Calculated properties

With DFT-r2SCAN, we obtain for NaCaGaH6 [F-43m] a mass density of 2.56 g/cm3, a signed distance to the hull of all other phases (positive above) of 126 meV per atom and a cohesive energy of 2.43 eV atom⁻¹.